Q: What does r²SCAN+rVV10 give for NiO2Rb2 (space group I4/mmm, tetragonal)?
A: The bulk modulus is 32 GPa.

Q: What does PBE give for BZr (space group P-6m2, hexagonal) (spin polarisation off)?
A: The bulk modulus is 156 GPa.

Q: What does r2SCAN give for MgRu8W (space group Amm2, orthorhombic)?
A: The bulk modulus is 286 GPa.

Q: What does PBE give for hexagonal NiSe (space group P63/mmc)?
A: The bulk modulus is 118 GPa.

Task: estimate the r2SCAN result for Ni3RhGe3Sb (space group Pm).
Answer: bulk modulus 141 GPa

Q: What does r2SCAN give for La2Pt7 (space group R-3m, rhombohedral) (spin polarisation off)?
A: The bulk modulus is 177 GPa.

Task: estimate the PBE result for CeScSi-type GdGeTi.
Answer: bulk modulus 81 GPa

Task: estimate the r²SCAN+rVV10 result for Ag3InTe4Tl2 (space group P4_2/mcm, tetragonal).
Answer: bulk modulus 30 GPa

Task: estimate the r2SCAN result for C4K2Pd (space group P-3m1, trigonal).
Answer: bulk modulus 35 GPa

Task: estimate the r²SCAN+rVV10 result for Pb2Rb2S3 (space group I2_13, cubic).
Answer: bulk modulus 12 GPa

Q: What does r2SCAN give for AuLaZn (space group Pnma, orthorhombic)?
A: The bulk modulus is 67 GPa.

Q: What does PBE give for HgMnNiO4 (space group Imma, orthorhombic)?
A: The bulk modulus is 143 GPa.